{"formula": "monoclinic Pb₃S₂Se", "sg": "#11", "case": "(010) slab, 8.4 Å film", "xc": "HSE", "calculated smallest direct gap [eV]": 2.067}